First-principles data

[DD-PBE0 on HSE06 geometries] diamond cubic Si, S_Si–Pt_Si center, charge +1, spin 1/2, about C1 symmetry, nucleus: Si with 4 Si at 2.35 to 2.37 Å, 5.92 Å from the atom with the most spin (remark: the isotropic part lacks core polarization): A_iso(²⁹Si) = -22.2 MHz, A_dip(²⁹Si) (A∥ = A_iso + 2A_dip) = -3.79 MHz